First-principles data

Compound	Space group	Case	Functional	Result
Fe₃PdPtNi₇	Pmmm	-	SevenNet-0 (machine-learned potential)	average volume per atom 11.8 Å3/atom
SnSi₆C₇	Imm2	-	PET-OMat-S (machine-learned potential)	bulk modulus B 190 GPa
ordered Mg₀.₅Cd₀.₂₅Zn₀.₂₅O	Pm	uniaxial strain ε = -0.8% along [100]	PBEsol+D3	E(ε) − E(0) 0.163 meV per atom; uniaxial normal stress (compression negative) -0.519 GPa
MoPt₄	R-3m	-	EAM (force field)	bulk modulus B 241 GPa
MgCoNi3O8	R-3m	-	r2SCAN	length of lattice vector a 5.569 angstrom; lattice parameter c 14.53 angstrom; mass density 4.944 g/cc; average nearest-neighbor distance ⟨d_NN⟩ 1.897 angstrom; minimum distance from Mg to its nearest neighbors 2.125 angstrom; maximum first-shell bond length around magnesium 2.125 angstrom
C₄H₁₂Br₄FeAs	F-43m	-	r2SCAN+D3(BJ)	net magnetization 0.23 μ_B/atom
L12 YPt₃	-	-	rev-vdW-DF2	lowest ω_opt(Γ) (< 0 if imaginary) 119.6 cm-1
Ga₄AlInN₆	R3	(11-20) in-plane biaxial strain of +2%, no out-of-plane cell relaxation	HSE06	average nearest-neighbor distance ⟨d_NN⟩ 1.959 angstrom; minimum distance from Ga to its nearest neighbors 1.958 angstrom; maximum first-shell bond length around gallium 2.026 angstrom